When LiHoCdP2 [Pnma] is calculated with r2SCAN meta-GGA (remark: 4f levels left out), the calculated min. direct gap is 0.96 eV.

When ScNi4Al3 [R-3m] is calculated with r2SCAN meta-GGA, the G-modulus is 68 GPa and the tensile modulus is 178 GPa.

When Mn6Nb2Ti4Ge [R-3m] is calculated with r2SCAN meta-GGA, the calculated bandgap energy is 0.00 eV.

We ran r2SCAN+U on NiW2O6 [Pnnm] and found that its maximum magnetic moment on an individual atom is 1.68 μB, its magnetization is 0.00 T and its energy by which FM order is favored over the best competing order is -34 meV per magnetic atom.